Computed values

HSE06 predicts that the Σ21 (4-21)[11-2] symmetric tilt grain boundary in diamond-cubic Ge (remark: not checked against measurements) has a W$_{sep}$ of 1.66 J m⁻².
transition-state theory on rev-vdW-DF2//r2SCAN+rVV10 gives the reaction PCl3 → PCl2* + Cl* (opening one of the surface's Si-Si bonds) on Cl-terminated Si(100)-(2×1), one Cl per surface dimer atom (in-plane cell area 1.18 nm², pressure of the gas 10 Pa) (remark: this method missed its lab check on sticking probabilities) an Arrhenius E$_a$ of the reaction from the adsorbed state at 250 °C of 2.24 eV, a decadic logarithm of the rate coefficient in s⁻¹ for reaction out of the adsorbed state at 250 °C of -9.2, a log10 k$_r$ (reverse reaction, k$_r$ in s⁻¹) at 250 °C of 5.1 and a log10 of the one-way (forward) rate per site in s⁻¹ at 250 °C, with no reverse reaction of -19.2.
ωB97M-V//ωB97X-D3(BJ) predicts that the gas-phase silylation Si(CH3)3(N(CH3)2) + SiH4 → CH3N(CH3)Si(CH3)2SiH3 + CH4 (remark: not checked against measurements) has a ΔH‡(298 K) relative to separated reactants on the singlet surface of 304.9 kJ mol⁻¹.
r2SCAN ΔSCF on HSE06 geometries gives an N atom (bonded to 2 Si at 1.66 to 1.68 Å with an angle of 88°; 0.0 Å from the defect's centre; 1.3 Å into the amorphous Si3N4 from the interface) at an N dangling bond (backed by two Si) (charge -1; 1.3 Å into the amorphous Si3N4 from the interface) in a stack of model 2 of the SiO$_2$/Si$_3$N$_4$ interface (remark: atoms' shifts narrowly missed their lab check; one small model of the interface) a N 1s core-level shift (CLS) referenced to the same atom in the defect-free cell of -2.81 eV.
r2SCAN+rVV10 gives wurtzite-type ZnO with calcium substituted on 8.33% of the cation sites ((0001) film, +3% biaxial strain, one Zn$_{44}$Ca$_4$O$_{48}$ SQS, single-domain) an e33^clamped-ion of -0.52 C m⁻², an internal-strain contribution to the piezoelectric constant e33 of 2.51 C m⁻² and an unrelaxed-ion elastic constant C33 of 252 GPa.
r2SCAN predicts that spinel CuRh$_2$S$_4$ (Fd-3m, #227) (after r2SCAN structural relaxation) has a ρλ at constant λ of 25.8 ×10⁻¹⁶ Ω m².
ωB97X-D3(BJ) gives the gas-phase abstraction MoHCp(CO)3 + H → MoCp(CO)3 + H2 a first reactant's reacting Mo–H bond length of 1.70 Å, a Mayer bond index for the Mo-H bond that reacts in the first reactant of 0.72 and a Hirshfeld charge q_Mo in reactant 1 of 0.30 e.
CCSD(T)//ωB97X-D3(BJ) gives the gas-phase ion-pair formation e⁻ + AlMe2(SH) → AlMe2⁺ + SH⁻ + e⁻ (remark: not checked against measurements) a thermochemical threshold at 0 K of 8.14 eV.
ωB97X-D3(BJ) predicts that gaseous WCl5(NEtMe)⁺ (doublet, cation of: pentachloro(ethylmethylamido)tungsten) (remark: the ion is at best metastable) has a largest angle subtended at W by Cl and N of 179 degrees.
RPBE on rev-vdW-DF2 geometries gives single Al atom on freestanding monolayer 1H-TaS$_2$ with a V_Ta defect (remark: the same calculation in r2SCAN+rVV10 missed its lab check) an E$_{bind}$ at the most favourable binding site, free-atom reference, positive when bound of 6.61 eV, a ΔE$_{TS}$ for atom permeation, referenced to the gas-phase atom of -6.56 eV, a lowest-energy-site energy with respect to an adatom on the pristine monolayer of -3.70 eV and a transition-state energy for passing through the sheet, relative to an adatom on the pristine sheet of -3.66 eV.
HSE06 gives Li on In's site in zinc-blende InP (F-43m) (net spin 1 μB at charge -1 and 0 μB at charge -2) a (-1/-2) thermodynamic transition level above the valence band edge of 0.32 eV and a (-1/-2) thermodynamic transition level below the conduction band edge of 1.03 eV.
ωB97M-V//ωB97X-D3(BJ) gives the gas-phase dissociation Te(SiMe3)F → TeF + SiMe3 (remark: not checked against measurements) a bond dissociation energy at 0 K of 2.87 eV.
r2SCAN predicts that H$_\text{i}$ migration in Ti (titanium) (P6$_3$/mmc, #194) (highest saddle point along the three-dimensional migration path, H with 3 Ti in its first coordination shell) has a ħω of H (softer of two modes perpendicular to the path, fixed host) of 195 meV and a ħω of H (stiffer of two modes perpendicular to the path, fixed host) of 204 meV.
r2SCAN+rVV10 predicts that C$_2$H$_6$ adsorbate on monoclinic HfO$_2$(001) bearing 7.6 bridging F per nm² from fluorination (molecular adsorption, coverage 0.95 nm⁻²) (remark: one of several forms of this termination; the surface is metastable, as it has a lower form) has a shortest bond from adsorbate H to surface Hf of 2.45 Å, a largest change in d(C–H) from the free to the adsorbed molecule of 0.008 Å and a largest change in C-C bond length on adsorption of -0.002 Å.
r2SCAN+rVV10 gives Ru(EtCp)2 adsorbed on Ir(111), with a quarter layer of O in fcc hollows (2×2) (coverage 0.98 per nm², intact) (remark: not checked against measurements; partly dissociated, with a bond stretched by over 18%) an energy of adsorption, negative when adsorption is favorable of -1.71 eV.
r2SCAN gives the Mg$_\text{Ta}$–Va$_\text{Ta}$ center in Ta (tantalum metal) (Im-3m, #229) (ground-state configuration along the migration path) (remark: a rival form or path lies close; the same calculation in PBEsol missed its lab check) a P$_{min}$, lowest principal value of the elastic dipole tensor P$_{ij}$ (P > 0 for expansion) of -9.1 eV, a median of the three elastic dipole tensor eigenvalues (positive when the crystal tends to expand) of -7.6 eV and a largest eigenvalue of the defect force-dipole tensor (positive when the defect expands the lattice) of -7.6 eV.